First-principles data

With PBEsol, we obtain for GaAl5SbAs5 (space group P3m1) a B<sub>0</sub> of 67 GPa.
With r2SCAN, we obtain for Ru<sub>3</sub>HgSiGe (space group I4/mmm, tetragonal) a B<sub>0</sub> of 204 GPa.